Calculated properties

ferroelectric orthorhombic hafnium dioxide, zirconium-on-hafnium substitution next to a lanthanum-on-hafnium substitution (Zr_{Hf}–La_{Hf}), charge 0, spin 1/2, about C1 symmetry, nucleus: Zr with 7 O at 1.98 to 2.31 Å, part of the defect, 3.69 Å from the atom with the most spin
functional: HSE06
remark: a lower, rearranged state exists; the isotropic part is numerically unsure by about 3 MHz; the electron may be partly the host's own; the isotropic part lacks core polarization
isotropic ⁹¹Zr hyperfine coupling a: 0.19 MHz

16-formula-unit anatase TiO2 cell containing 1 substitutional Er_Ti and 1 interstitial H_i, minimum-energy configuration among those sampled, fully optimized, Pm symmetry, axes as in undistorted anatase, ordered a ≤ b
functional: PBEsol on r2SCAN+rVV10 geometries
remark: not checked against measurements
mean Born effective charge of Ti along a: 6.26 e
mean Born effective charge of Ti along b: 6.38 e
mean Born effective charge of Ti along c: 5.58 e
mean Born effective charge of Er along a: 3.97 e
mean Born effective charge of Er along b: 4.48 e
mean Born effective charge of Er along c: 4.17 e

vacancy-compensated Er-doped Pca2₁ ZrO2, Er on 6.25% of cation sites and vacancies on 1.56% of O sites, Zr30Er2O63 SQS (one configuration), (111) film strained biaxially by +2%, collective polarization reversal with role reversal of polar and spacer layers
functional: HSE06 on r2SCAN+rVV10 geometries
remark: not checked against measurements
switching barrier: 14.3 meV per formula unit

hexagonal VSi2 (vanadium disilicide) in P6222, No. 180, unsupported Ø 0.82 nm nanowire with [0001] axial orientation, made, 27 atoms per unit cell, composition V9Si18
functional: RPBE on rescaled r2SCAN geometries
remark: this method missed its lab check on elements' work functions
work function: 4.22 eV

Ru(acac)3* → Ru(acac)2* + acac* on H-precovered Ru(10-15) (8.9 H/nm²), 1.69 nm² cell, acac: acetylacetonate
functional: rev-vdW-DF2
Ru-O distance in the transition state (breaking bond): 2.81 Å
magnitude of the transition state's imaginary frequency (rigid slab): 83 cm-1
net Bader charge on the adsorbate in the transition state: -1.47 e
zero-point correction to the forward barrier: -0.04 eV

amorphous Si3N4 with 4.3 F and 4.3 NH per nm², etch step (*N)2(*NH)SiF + COF2(g) → (*N)2SiF2 + *NH(COF) (COF2 breaking the Si-N back bond (to *NH)), at the Si that starts bonded to F at 1.59, N at 1.69, N at 1.80 and N at 1.84 Å, whose 1.69 Å bond breaks, 1.16 nm² cell
functional: rev-vdW-DF2//r2SCAN+rVV10
remark: not checked against measurements; its edge-sharing tetrahedra may be unusually reactive; one patch of a glass that a learned potential made; one site of one small amorphous model; other bonds change too; the path runs on past a lower adduct; the surface is metastable, as it has a lower form
reaction energy (from the separated reactants to the product): 0.86 eV

Pt in Fm-3m, P trapped at a vacancy, P next to 8 Pt
functional: r2SCAN
remark: run without spin, though r2SCAN would give the crystal moments
Bader charge of P: 0.43 e
Bader volume of P: 12.3 Å³

a-ZrO2/a-Al2O3 stack, interstitial H (charge -1; 5.2 Å into the amorphous ZrO2 from the interface; nearest its centre are H at 0.0 Å, Zr at 2.0 Å and Zr at 2.0 Å) in a stack
functional: PBEsol on HSE06 geometries
remark: atoms' shifts narrowly missed their lab check; one small model of the interface; includes a wider rearrangement of the stack
initial-state Zr 3d binding-energy shift caused by the defect (one atom 2.0 Å from the defect's centre, the lower in value of 2 sorts there): -0.29 eV
initial-state Zr 3d binding-energy shift caused by the defect (one atom 2.0 Å from the defect's centre, the higher in value of 2 sorts there): -0.15 eV
initial-state O 1s binding-energy shift caused by the defect (one atom 2.3 Å from the defect's centre, the 3rd highest in value of 3 sorts there): -0.22 eV
initial-state O 1s binding-energy shift caused by the defect (one atom 2.3 Å from the defect's centre, the 2nd highest in value of 3 sorts there): -0.06 eV
initial-state O 1s binding-energy shift caused by the defect (one atom 2.3 Å from the defect's centre, the highest in value of 3 sorts there): 0.06 eV
initial-state O 1s binding-energy shift caused by the defect (one atom 2.4 Å from the defect's centre): -0.14 eV

SiGe oxide etching by OH⁻(aq) (cluster Ge(OH)3-OSiH3, Ge-O bond broken), plus 4 explicit H2O, etchant conc. 1 M, proceeding associatively
functional: LC-ωPBE-D3(BJ)/SMD//B3LYP-D4
remark: this method missed its lab check; the change with temperature is unreliable
log10 of the Eyring rate per bond in s⁻¹ (80 °C, 1 mol/L of etchant): 7.8

a-In-Zn-O (cation ratio In:Zn = 1:5), Zn atom (neighbours O at 1.83, 1.86 and 1.95 Å; nearest metal Zn at 2.95 Å; 2.75 Å from the defect) at interstitial H (charge +1; as a hydroxyl; nearest metals Zn at 2.2 Å, Zn at 2.3 Å, Zn at 2.5 Å, Zn at 2.8 Å and Zn at 2.9 Å)
functional: r2SCAN
remark: not checked against measurements; a learned potential made the glass; without the cell's charged background, about 0.2 eV higher per unit of positive charge; with the core hole its sign may differ
initial-state Zn 1s binding-energy shift (relative to its element's mean in the defect-free film): 1.14 eV
initial-state Zn 1s binding-energy shift (relative to the same atom without the defect): 0.99 eV

Ti2AlC in P63/mmc, Pd migration by the vacancy mechanism, on Al's site, paired with a vacancy of Al
functional: PBEsol on r2SCAN geometries
remark: the same calculation in r2SCAN missed its lab check; diffusion in real samples may be far faster
activation energy of diffusion with equilibrium vacancies (against bulk Al): 3.75 eV

interstitially incorporated Zr in amorphous Cu50Zr50, optimized from starting points in the largest free-volume pockets, avg. over sites
functional: r2SCAN
remark: a learned potential made the glass
Bader charge of Zr (at the easiest hop's saddle): 0.51 e
Bader volume of Zr (at the easiest hop's saddle): 19.5 Å³
magnetic moment of Zr (at the easiest hop's saddle): 0 μB
distance from Zr to its nearest atom (at the easiest hop's saddle): 2.61 Å

TiN in Fm-3m, Cd migration by the vacancy mechanism, on N's site, paired with a vacancy of N
functional: r2SCAN
remark: not checked against measurements
solute-vacancy binding energy (positive if they attract): 0.11 eV

grain-boundary Ru in fcc Cu (Σ7 twist, (111) plane), 1 solute atom per 1.16 nm²
functional: PBEsol
remark: only its sign in r2SCAN was checked against measurements
Rice-Wang change in the work of separation per solute atom (negative if embrittling) (solute at its most stable site on either fracture surface): 0.10 eV

one sulfur atom introduced into the amorphous Ti35Si22N43 structure, not ZPE-corrected, lowest-energy site of one cell, surrounding Ti atoms at 2.43, 2.55, 2.58 and 2.61 Å
functional: PBEsol on rescaled r2SCAN geometries
remark: not checked against measurements; a site's energy may be too low, if the glass itself settled; a learned potential made the glass
solution energy at the most stable site (per atom, from triplet S2 gas): -3.24 eV

amorphous phase of In-Ga-Zn-O with 1:2:1 cation stoichiometry, Ga atom (bonded to 4 O at 1.81 to 1.87 Å) (the higher in coupling of 2 such), defect-free quenched configuration #6
functional: r2SCAN
remark: such values missed their lab check; a learned potential made the glass
quadrupole coupling C_Q of ⁷¹Ga: 15.7 MHz
field-gradient asymmetry η: 0.71

O–O-preserving pathway for Ti–N cleavage by H2O2(aq) in a TiF3-NH2 cluster representing the oxidized surface of titanium nitride, 3 additional explicit water molecules, 1 M etchant, pathway in which the metal first binds the incoming group
functional: ωB97M-V/C-PCM//B3LYP-D4
remark: this method missed its lab check; includes the metal's uptake of water; the metal may hold too few waters
Gibbs energy of the reactant complex relative to the separated reactants (25 °C): -109.1 kJ/mol
Gibbs energy of the first intermediate relative to the separated reactants (with the bond whole and a new group other than water on the metal, 25 °C): -100.0 kJ/mol
Gibbs energy of the second transition state relative to the separated reactants (3 H transfers, 25 °C): -72.9 kJ/mol
Gibbs energy of the second intermediate relative to the separated reactants (with the bond whole and a new group other than water on the metal, 25 °C): -120.1 kJ/mol
Gibbs energy of the third transition state relative to the separated reactants (Ti-N breaks and H transfer, 25 °C): -80.4 kJ/mol
Gibbs energy of the product complex relative to the separated reactants (25 °C): -142.7 kJ/mol

gaseous CrO2Br, name: bromodioxochromium
functional: G0W0@ωB97X-D3(BJ)//ωB97X-D3(BJ)
remark: not checked against measurements
binding energy of occupied level 13 (counted from the highest, with levels of like energy grouped): 15.4 eV
binding energy of occupied level 14 (counted from the highest, with levels of like energy grouped): 24.6 eV
binding energy of occupied level 15 (counted from the highest, with levels of like energy grouped): 29.1 eV
binding energy of occupied level 16 (counted from the highest, with levels of like energy grouped): 29.7 eV

cubic Mo (molybdenum) in Im-3m, No. 229, substitutional-interstitial Mg-N pair (Mg on the Mo site), separated by 3.51 Å, 2 host atoms adjacent to both, 6 Mo around N, 108-site supercell
functional: r2SCAN
shortest N-Mo distance: 1.94 Å

OH/H-terminated GaAs(110) (one OH on each surface Ga, one H on each surface As), band of the rock of CH3 bonded to Si (mixed with the antisymmetric Si-C stretch of CH3 bonded to Si; the 2nd highest in wavenumber of 3 such; 2 modes per cell) at the reacting site after the step O-H* + SiMe3(NMe2) → O-SiMe3* + HNMe2, 1.4 nm² surface cell
functional: rev-vdW-DF2
remark: not checked against measurements; the product may have lower forms
infrared intensity (per cell, field normal to the surface): 0.1 km/mol

hydroxylated anatase TiO2 (001) facet with 4.7 singly coordinated OH groups per nm², Hf atom (bonded to 4 Br, and to 4 O of the surface) of intact adsorbed HfBr4, surface concentration Γ = 0.78 nm⁻²
functional: PBEsol ΔSCF on r2SCAN+rVV10 geometries
remark: not checked against measurements; the real surface's full reconstruction is left out; less sure for a transition metal in a compound
core-level Hf 4f7/2 binding-energy shift (relative to Hf bonded to 4 Br in gaseous HfBr4): -1.57 eV

vacant O site near the boundary between non-crystalline HfO2 and non-crystalline Al2O3, a-Al2O3 side of interface 1, d = 0.1 Å
functional: r2SCAN
remark: one site in one model; a metastable level in HSE06; the glass itself may hold the carrier; the same calculation in HSE06 missed its lab check
transition level above valence band of amorphous HfO2 (0/-1): 4.06 eV

Pd2Si in P-62m, Li migration by the vacancy mechanism, on Pd's site, paired with a vacancy of Pd
functional: r2SCAN
remark: not checked against measurements; the whole cell distorts, so it may depend on the cell's size; activation energies built on it missed their lab check
migration barrier (within the (001) plane): 1.15 eV
upper bound on the migration barrier (in all three dimensions): 1.42 eV
top of the highest hop in which the guest moves (above the lowest guest-vacancy pair): 0.61 eV

vacancy-compensated Gd-doped Pca2₁ HfO2, Gd on 6.25% of cation sites and vacancies on 1.56% of O sites, (001) film, biaxial strain ε = 0%, one Hf30Gd2O63 quasirandom cell, lowest-lying unconstrained +P to −P path found, 32 f.u.
functional: r2SCAN+rVV10
remark: not checked against measurements; the path passes a structure below both polar states
switching barrier: 34.2 meV per formula unit